First-principles data

Li10Mg3Zn7N10 (P-4m2), N vacancy
functional: the study of a defect in HSE06 (with r²SCAN's lattice and size correction)
depth of the deepest anion vacancy level from the nearest band edge (HSE06): 0.34 eV

BiGaSe3 (Ama2, No. 40), Se-site vacancy
functional: the study of a defect in HSE06 (with r²SCAN+rVV10's lattice and size correction)
depth of the deepest anion vacancy level from the nearest band edge (HSE06): 0.71 eV
HSE06 donor ionization energy: 1.21 eV